Formula & System & Functional & Remark & Result \\
\hline
SiO$_{2}$(101) (α-cristobalite) with a surface hydroxyl density of 4.9 nm⁻² in the form of single silanols & etch step (*NH)2(*O)SiF + H2O(g) → (*NH)(*O)SiF(OH) + *NH2 (H2O breaking the Si-N back bond; NH in place of two of the site's O neighbours), A = 1.63 nm² per surface cell & rev-vdW-DF2//r²SCAN+rVV10 & r2SCAN+rVV10 missed its lab check on barriers & activation energy from the adsorbed state 1.34 eV; transition-state energy relative to the separated reactants 0.73 eV; backward barrier from an intermediate 0.76 eV \\
(110)-oriented germanium with hydrogen surface termination outside the reaction site & gain peak (mostly the Ge-H stretch of GeH bonded to three Ge; the higher in wavenumber of 2 such) in the infrared difference spectrum (after less before, reacting groups only, field normal to the surface, 20 cm-1 line width) of the step H2S(g) → SH* + H* (at two bonded surface atoms (bare Ge and bare Ge)), A$_{cell}$ = 1.4 nm² & r²SCAN+rVV10 & not checked against measurements; this method's intensities are noisy on Si and Ge, and weak ones by twofold or more; the product may have lower forms & IR intensity gained per cell (single-line equivalent at equal height) 11 km/mol \\
gas-phase reaction Ge(NiPr2)4 → Ge(NiPr2)3 + NiPr2 & - & ωB97M(2)//PBE0-D3(BJ) & not checked against measurements & bond dissociation energy at 298 K (as an enthalpy) 233.5 kJ/mol \\
a-HfO$_{2}$ slab with 6.7 surface OH per nm² & dichlorobis(cyclopentadienyl)hafnium adsorbed on a full inhibitor layer of (dimethylamino)trimethylsilane (bound by SiMe3(NMe2) + H* → SiC3H9* + C2H7N; 2.5 per nm²), 10 Pa gas pressure, 1.19 nm² cell & transition-state theory on ωB97M-V//r²SCAN+rVV10 & not checked against measurements; one patch of a glass that a learned potential made; with estimated vibrations & common logarithm of the fraction of sites occupied by the intact molecule at equilibrium at 250 °C, disregarding reactions -5.5 \\
bare amorphous InGaZnO4 & Cl atom (bonded to Zn, and to In of the surface) of intact adsorbed ZnCl2, coverage 0.86 per nm² & PBEsol ΔSCF on r²SCAN+rVV10 geometries & not checked against measurements; one small patch, and a learned potential made the glass & chemical shift ΔE$_{b}$ of the chlorine 2p3/2 binding energy relative to chlorine bonded to zinc in ZnCl$_{2}$ vapour -1.62 eV \\
an isolated pair of neutral P and Rh atoms & lowest electronic state found, relative to the separate atoms & scalar-relativistic PBE0 & not checked against measurements & E$_{int}$ at R = 1.8 Å -2.158 eV; E$_{int}$ at R = 2 Å -2.777 eV \\
pristine α-Al$_{2}$O$_{3}$(0001) & ordered monolayer of the sulfonic acid C10H5F17O3S (R-SO3H → RSO3* + H*, R = 1H,1H,2H,2H-perfluorodecyl, H* on a surface anion), coverage 3.41 molecules nm⁻², 2 per surface cell & rev-vdW-DF2 & this kind of calculation missed its lab check; such tilts were far too large & mean tilt angle θ of the tails relative to the surface normal 38.5 ° \\
one extra H2O molecule (intact or dissociated into two OH groups) in amorphous In-Ga-Zn-O (In:Ga:Zn = 4:1:1) & Fermi level at the conduction band minimum, against water vapour & r²SCAN & a learned potential made the glass; not checked against measurements, and a related check on crystals missed; without dispersion & standard deviation over sites beside voids of the formation energy (charge 0, as two hydroxyls) 0.37 eV; standard deviation over sites beside voids of the formation energy (charge 0, as a whole molecule) 0.27 eV \\